Calculated properties

Q: What does DFT (r2SCAN) give for tetragonal PtVTi2N (space group P4/mmm)?
A: The states at Fermi level with spin-orbit coupling is 0.33 per eV per atom and the cohesive energy with spin-orbit coupling is 6.02 eV/atom.

Q: What does r²SCAN+U give for monoclinic Na3VAsO7C (space group P2_1/m)?
A: The mean Bader basin volume (Na) is 8.6 Å³, the mean Bader basin volume (V) is 10.8 Å³, the mean Bader basin volume (C) is 3.6 Å³, the mean Bader basin volume (As) is 7.8 Å³ and the mean Bader basin volume (O) is 16.1 Å³.

Q: What does DFT (r2SCAN) give for monoclinic Cr5S8 (space group C2/m)?
A: The volume is 17.4 Å³ per atom.

Task: estimate the DFT (r2SCAN) result for cubic Zn3PdBa (space group Pm-3m).
Answer: computed band gap 0.00 eV

Task: estimate the DFT (r2SCAN) result for hexagonal Ga3Pt2PdMg3 (space group P-62m).
Answer: field gradient Vzz (Mg) -0.88 ×10²¹ V/m², field gradient's asymmetry (Mg) 0.41, quadrupole coupling size (Mg) 4.24 MHz, highest NQR line (Mg) 1.23 MHz, field gradient Vzz (Pd) 6.99 ×10²¹ V/m² and field gradient's asymmetry (Pd) 0.00

Q: What does DFT (r2SCAN) give for monoclinic RhPdBa2O6 (space group C2/m)?
A: The nearest neighbours (Rh–O) is 1.97 Å, the nearest neighbours (Pd–O) is 2.02 Å and the nearest neighbours (Ba–O) is 2.62 Å.

Q: What does DFT (r2SCAN) give for rhombohedral WCa3O6 (space group R-3)?
A: The electrons per atom (filled shells, W 5d) is 3.0, the band centre from the valence band top (filled shells, W 5d) is -3.78 eV, the electrons per atom (filled shells, O 2p) is 5.1 and the band centre from the valence band top (filled shells, O 2p) is -1.69 eV.

Q: What does DFT (r2SCAN) give for ScPdGa5 (space group P4/mmm)?
A: The mean Bader basin volume (Sc) is 11.3 Å³, the mean Bader basin volume (Pd) is 19.3 Å³ and the mean Bader basin volume (Ga) is 17.9 Å³.

Task: estimate the r²SCAN+rVV10 result for monoclinic C6H14ClNO (space group P2_1).
Answer: mean Bader basin volume (C) 7.9 Å³, mean Bader basin volume (H) 6.1 Å³, mean Bader basin volume (O) 14.0 Å³, mean Bader basin volume (N) 11.1 Å³ and mean Bader basin volume (Cl) 35.5 Å³

Task: estimate the DFT (r2SCAN) result for monoclinic EuLiP4O12 (space group C2/c).
Answer: net magnetic moment 0.33 μB per atom

Q: What does r²SCAN+rVV10 give for orthorhombic InYbEuS4 (space group Pnma)?
A: The states at Fermi level with spin-orbit coupling is 1.24 per eV per atom.

Q: What does r²SCAN+rVV10 give for tetragonal Bi2Mg2KCs (space group P4mm)?
A: The mean Bader basin volume (Cs) is 43.0 Å³, the mean Bader basin volume (K) is 25.9 Å³, the mean Bader basin volume (Mg) is 8.6 Å³ and the mean Bader basin volume (Bi) is 64.6 Å³.

Task: estimate the DFT (r2SCAN) result for monoclinic InHf4N (space group P2/m).
Answer: electrons per atom (filled shells, N 2p) 4.1 and band centre from the Fermi level (filled shells, N 2p) -5.32 eV

Q: What does DFT (r2SCAN) give for tetragonal GaPdSb (space group P4_2/mmc)?
A: The states at the Fermi level is 0.37 per eV per atom.

Task: estimate the DFT (r2SCAN) result for monoclinic Pd4BaGe (space group C2/m).
Answer: field gradient Vzz (Ba) -5.37 ×10²¹ V/m², field gradient's asymmetry (Ba) 0.72, quadrupole coupling size (Ba) 30.6 MHz, highest NQR line (Ba) 16.6 MHz, field gradient Vzz (Ge) 4.62 ×10²¹ V/m² and field gradient's asymmetry (Ge) 0.86

Task: estimate the DFT (r2SCAN) result for orthorhombic Al3Au2RhZrHf2 (space group Amm2).
Answer: permittivity at 633 nm (ε1) 1.1 and permittivity at 633 nm (ε2) 20